* Al₃GaSc₂N₆ (P4mm, no. 99), Pb substitutional on Al (PbAl) (site 3 of 3), 1/12 substitution: PET-OMat-S (machine-learned potential) substitution energy 6.06 eV
* CsK4H5 (C2/m): r²SCAN+SOC volume 24.6 Å³ per atom
* ZnCo₂ScGe₂ (P3̄m1, no. 164), (112̄0) surface, 5.9 Å thick: DFT-r2SCAN density of states within about 0.2 eV of the Fermi level 0.764 states/eV per atom
* BiNa₃K₃Sb (Cm, no. 8): WC (remark: doubtful: it includes the strain energy of another functional's geometry) energy of mixing from K3Na3Bi2 and K3Na3Sb2 in the P3m1 structure 0.763 meV/atom
* SnPd₂Hf, (110) film, thickness ~9 Å, Zr replacing the outermost Hf atoms: DFT-HSE06 density of states within about 0.2 eV of the Fermi level 0.441 states/eV per atom
* ZnAuFe (P4/nmm, no. 129), Mo substitutional on Fe (MoFe), 1/8 substitution: DFT-HSE06 (remark: doubtful) net spin moment of the cell 20.7 μB
* LiO2Cl (P42/ncm), sheet, 2 layers: HSE12s electron affinity 1.09 eV
* Cu₃SrGe₂ (C2/m, no. 12), (1 1 0) surface, 3.9 Å thick: DFT-HSE06 density of states within about 0.2 eV of the Fermi level 0.413 states/eV per atom
* Cu₃Nb₄ (Cmmm, no. 65), Pt substitutional on Cu (PtCu), 1/12 substitution: DFT-r2SCAN substitution energy -1.52 eV
* YPd2Sn2 (P4/nmm), (100) surface, 6.6 Å film: DFT-HSE06 calculated band gap 0.00 eV
* Na₃Fr₂Br₅ (C2/m, no. 12), (0 1 0) surface, 4.7 Å thick: HSE12 calculated band gap 5.25 eV
* theta-TaN, (112̄0) surface, 8.8 Å thick: DFT-r2SCAN surface energy 3.46 J/m²